Calculated properties

A carbon-on-zinc substitution in stannite Cu₂ZnGeS₄ (1 in 5) was studied in DFT-PBEsol, where its energy of substitution equals 5.76 eV.

Within PET-OMat-S (machine-learned potential), a cadmium-on-silver substitution (site 1 of 3) in Ag₂SnSe₃ (space group Fdd2) (1 in 8) is found to have an energy of substitution of -0.53 eV.

A gallium-on-boron substitution in Al₂BAs₃ (space group I4̄m2) (1 in 5) was studied in DFT-r2SCAN, where its energy of substitution equals -2.13 eV.

A silicon-on-nickel substitution in L12 Ni₃Fe (space group Pm3̄m) (1 in 24) was studied in r2SCAN+rVV10 (remark: doubtful: it includes the strain energy of another functional's geometry), where its energy of substitution equals -0.50 eV.

Within DFT-HSE06, a sulfur-on-oxygen substitution (next to 2 Al, 1 Mg and 1 Zn) in ordered Mg₀.₅Zn₀.₅Al₂O₄ (space group R3m) (1 in 16) (remark: doubtful: it includes the strain energy of another functional's geometry) is found to have an energy of substitution of 5.45 eV.

A germanium-on-aluminum substitution in Ti₂VIr₂CoAl₂ (space group P4̄m2) (1 in 8) was studied in PET-OMat-S (machine-learned potential), where its energy of substitution equals 0.72 eV.

Co substituting for Si in MnFe2Si (space group Fm-3m) (1 in 8) was studied in DFT-PBEsol, where its energy of substitution equals 2.63 eV.

Within r2SCAN-L, Cr substituting for V in BaV2P2 (space group I4/mmm) (1 in 10) (remark: doubtful: it includes the strain energy of another functional's geometry) is found to have an energy of substitution of 0.63 eV.

A titanium-on-tantalum substitution (site 3 of 3) in HfTa₃C₃ (space group R3m) (1 in 12) was studied in BEEF-vdW (remark: doubtful: it includes the strain energy of another functional's geometry), where its energy of substitution equals -0.05 eV.

A silver-on-copper substitution in 2H-CuAlO₂ (1 in 8) was studied in BEEF-vdW (remark: doubtful: it includes the strain energy of another functional's geometry), where its energy of substitution equals 0.64 eV.

Within DFT-r2SCAN, Ga substituting for Sb in famatinite Cu3SbS4 (space group I-42m) (1 in 4) is found to have an energy of substitution of -1.72 eV.

Within DFT-PBEsol, a germanium-on-aluminum substitution in ordered W₁.₅Mo₁.₅Al (space group R32) (1 in 8) is found to have an energy of substitution of 0.25 eV.

A bromine-on-selenium substitution (site 5 of 5) in ZrPt₃Se₅Te₃ (space group P3m1) (1 in 15) was studied in DFT-r2SCAN (remark: doubtful: it includes the strain energy of another functional's geometry), where its energy of substitution equals -0.10 eV.

Within PET-OMat-S (machine-learned potential), a tellurium-on-silicon substitution (site 2 of 3) in HP2-SiS₂ (space group P2₁/c) (1 in 12) is found to have an energy of substitution of 2.78 eV.

A lead-on-aluminum substitution (site 4 of 4) in Ta₂NbAl₉ (space group I4/mmm) (1 in 36) was studied in r2SCAN+rVV10 (remark: doubtful: it includes the strain energy of another functional's geometry), where its energy of substitution equals 2.47 eV.

Within DFT (LDA), a silicon-on-germanium substitution in Y₄Ge₂N (space group I4/mmm) (1 in 10) (remark: doubtful: it includes the strain energy of another functional's geometry) is found to have an energy of substitution of 0.37 eV.